[r²SCAN on r²SCAN+rVV10 geometries] bare Ir(111), surface Ir atom (bonded to 9 Ir, and to N of the adsorbate; 0.1 Å above the adsorbate-free surface's top heavy atom; one of 2 alike) beside the adsorbed product of the step NH2* → NH* + H* (earlier: NH2 is adsorbed alone), coverage 0.98 per nm² (remark: the product may have lower forms): Bader charge of Ir (ground state) = 0.15 e, Bader charge of Ir (with the core hole, counting its charge) = -0.01 e